Crystal	Space group	Functional	Bulk modulus [GPa]
orthorhombic titanium chromium boride (TiCrB2)	Pmc21	r2SCAN	260
LaY2C4S	Immm	r2SCAN	108